Task: estimate the r²SCAN result for tetragonal CaAl<sub>4</sub> in I4/mmm.
Answer: phonon energy below which half of the resistivity at 77 K lies 12 meV

Task: estimate the r²SCAN result for tetragonal LaCu<sub>2</sub>Si<sub>2</sub> in I4/mmm.
Answer: phonon energy below which half of the resistivity at 77 K lies 13 meV

Q: What does PBEsol + SOC give for YRhSn in P-62m?
A: The phonon energy below which half of the resistivity at 77 K lies is 4.6 meV.

Task: estimate the PBEsol + SOC result for hexagonal Ca<sub>2</sub>ZrIr<sub>3</sub> in P6<sub>3</sub>/mmc.
Answer: phonon energy below which half of the resistivity at 77 K lies 7.7 meV

Task: estimate the r²SCAN result for cubic Ti<sub>3</sub>Al<sub>2</sub>O in P4<sub>1</sub>32.
Answer: phonon energy below which half of the resistivity at 77 K lies 24 meV

Task: estimate the r²SCAN result for L12 scandium trialuminide in Pm-3m.
Answer: phonon energy below which half of the resistivity at 77 K lies 26 meV

Task: estimate the r²SCAN result for delta′-dititanium nitride.
Answer: phonon energy below which half of the resistivity at 77 K lies 16 meV

Task: estimate the r²SCAN result for cubic YPt<sub>4</sub>Au in F-43m.
Answer: phonon energy below which half of the resistivity at 77 K lies 5.8 meV

Q: What does r²SCAN give for L12-ordered Cu<sub>3</sub>Ag?
A: The phonon energy below which half of the resistivity at 77 K lies is 13 meV.

Task: estimate the r²SCAN result for tetragonal Sr<sub>2</sub>PdAu<sub>3</sub>Al<sub>4</sub> in P-4m2.
Answer: phonon energy below which half of the resistivity at 77 K lies 7.0 meV

Q: What does r²SCAN give for cubic LaRhSi in P2<sub>1</sub>3?
A: The phonon energy below which half of the resistivity at 77 K lies is 9.1 meV.

Q: What does PBEsol + SOC give for Ti3TaAl2C2 in P3m1?
A: The phonon energy below which half of the resistivity at 77 K lies is 22 meV.

Task: estimate the PBEsol + SOC result for NiPtSi2 in P21/m.
Answer: phonon energy below which half of the resistivity at 77 K lies 14 meV

Task: estimate the r²SCAN result for tetragonal ZrPd<sub>2</sub> in I4/mmm.
Answer: phonon energy below which half of the resistivity at 77 K lies 10 meV

Q: What does r²SCAN give for A15 V3Ir in Pm-3n?
A: The phonon energy below which half of the resistivity at 77 K lies is 23 meV.

Task: estimate the r²SCAN result for hexagonal Y<sub>3</sub>RhIn<sub>5</sub> in P-62m.
Answer: phonon energy below which half of the resistivity at 77 K lies 12 meV